Simulation summary

At the PET-OMAD-S (machine-learned potential) level, Sc3Sn4Si [P-6] (remark: doubtful: the cell and its end members may not have kept one structure) shows an energy of mixing from Sc3Si5 and Sc3Sn5 in the P-62m structure of 27.11 meV/atom.